| crystal | space group | case | functional | magnetic moment per atom [μB/atom] |
|---|---|---|---|---|
| ZnCoFe | - | (110) slab, around 10 Å in thickness | r²SCAN | 1.44 |
| AmP | Fm-3m | - | PBEsol+D4 | 3.00 |
| Al3PdCo2 | P4/mmm | (110) facet, t_film = 5.9 Å | GAM | 0.25 |
| TiYGe | I4/mmm | (100) facet, t_film = 4.0 Å | HSE06 | 0.67 |
| LuFe2Si2 | I4/mmm | (100) surface, 5.8 Å film | PBEsol | 0.41 |
| Ta2NiO6 | P42/mnm | (100) facet, t_film = 9.5 Å | HSE12s | 0.22 |
| PdPt2Fe3 | - | (101) slab, ~10 Å thick ({301} of the parent tetragonal lattice), outermost Pt replaced by Mn | r²SCAN | 2.08 |
| AlCr2C | R-3m | - | r²SCAN | 0.45 |
| GaCoRhNb | F-43m | (110) facet, t_film = 6.4 Å | BEEF-vdW | 0.00 |
| PtEr | Pnma | - | TASK | 1.42 |
| L10 CoNi | P4/mmm | (110) surface, 8.6 Å film | PBEsol | 1.24 |
| MgSc2Fe | P4/mmm | (110) surface, 4.4 Å film | PBEsol | 0.14 |